Simulation summary

Compound & Space group & System & Method & Result \\
\hline
Na₂HCl & - & (11-20)-oriented slab, about 7 Å thick ({110} on the underlying cubic axes), with F for the outermost Cl & HSEsol & calculated energy gap 3.68 eV \\
HfGeO₄ & Cmmm, no. 65 & (010) facet, 6.7 Å film & PET-OMAD-S (machine-learned potential) & surface energy γ 1.00 J/m^2 \\